## baddeleyite-type hafnium(IV) oxide, complex formed by Nb at the Hf position and F at the O position, charge +1, spin 1/2, on the O site with 3 Hf at a mean 2.08 Å, about C1 symmetry, nucleus: Hf with 7 O at 2.04 to 2.28 Å, 3.47 Å from the atom with the most spin
HSE06 results
site spin magnetisation (Voronoi-cell integration): 0.002 electrons
N_d↑ − N_d↓ in the atom's PAW sphere: 0.002 electrons